Simulation summary

At the r2SCAN level, a Ga atom (bonded to 4 O; 3.72 Å from the defect) at interstitial H (charge +1; as a hydroxyl; nearest metals Ga at 2.4 Å, Ga at 2.5 Å, Ga at 2.5 Å, Zn at 3.0 Å and Ga at 3.1 Å) in amorphous Ga-Zn-O with Ga:Zn = 5:1 (remark: such values missed their lab check; a learned potential made the glass) shows a ⁷¹Ga C_Q of -11.7 MHz and an electric-field-gradient (EFG) asymmetry η of 0.32.
According to HSE06-D3(BJ)//r2SCAN+rVV10, the reaction ZnCl2* → Zn vacancy + ZnCl2(g) at a top Zn atom (originally bonded to 5 F) on (101) facet of ZnF2 (1.32 nm² slab cell) (remark: not checked against measurements; a state may be metastable) has a desorption energy of the volatile etch product of 2.91 eV.
According to HSE06 on r2SCAN+rVV10 geometries, polar orthorhombic (Pca2_1) Hf0.5Zr0.5O2, Mg on 3.12% of cation sites, compensating O vacancies on 1.56% of O sites, uncompensated O vacancies on 1.56% of O sites (0 GPa, one Zr16Hf15MgO62 quasirandom supercell, spatially uniform +P to −P switching, tetragonal pathway) has a calculated VBM–CBM gap (at the transition state) of 2.32 eV.
According to LAK on r2SCAN geometries, an O atom (bonded to 1 In and 2 Ga; 3.61 Å from the defect) (the higher in coupling of 2 such) at an O vacancy with one H 2.7 Å away (charge -1; as H on metal; the missing O was bonded to 1 In and 2 Ga; the metals nearest to the vacant site are Ga at 0.8 Å, In at 2.3 Å, Ga at 2.8 Å, Ga at 3.2 Å and Ga at 3.5 Å) in amorphous In-Ga oxide (In:Ga = 1:2) (remark: such values missed their lab check; a learned potential made the glass; metals trap two of the electrons, and in HSE06 such forms are almost never as stable as charge +1) has a C_Q(¹⁷O) of 5.65 MHz.
At the PBEsol on rescaled r2SCAN geometries level, the substitutional-interstitial Co-O pair (Co on the Cu site) in cubic Cu (Fm-3m, No. 225) (separated by 3.14 Å, 3 host atoms adjacent to both, 6 Cu around O, 108-site supercell) (remark: not checked against measurements) shows a pair binding energy (positive when binding is favorable) of -0.098 eV.
According to rev-vdW-DF2, Al(CH3)3* → Al(CH3)2* + CH3* on Mo(110) precovered with 8.0 Cl atoms/nm² (slab cell with a surface area of 1.12 nm²) (remark: the saddle has no imaginary mode on a rigid slab; the layer rearranges into a higher form than its reference, and a lower one may exist) has a transition-state Al–C bond length for the bond being broken of 3.04 Å, a net adsorbate charge at the transition state from Bader analysis of 0.19 e and a ZPE difference between transition state and initial state of 0.05 eV.
According to RPBE on r2SCAN geometries, interstitially incorporated La in amorphous TiSi (relaxation started from the biggest holes in the network, averaged over sites) (remark: not checked against measurements; a learned potential made the glass) has a solution energy with bulk lanthanum as the reference state of 0.82 eV.
According to r2SCAN+rVV10, a single Co atom adsorbed at a close-packed step of Ag(100) (remark: this method missed its lab check on barriers) has an Ed on the upper terrace (hop mechanism) of 0.659 eV, an activation energy for adatom hopping along the foot of the step of 0.432 eV, a hopping barrier for interlayer transport down the step, measured from the upper-edge site of 0.901 eV, a ΔEES for the hopping mechanism, ETS(descent) − ETS(terrace) of 0.305 eV, an activation energy for step descent via the exchange mechanism, starting at the upper edge of 0.322 eV and a saddle-point energy for step descent by exchange relative to the terrace-diffusion saddle point of -0.274 eV.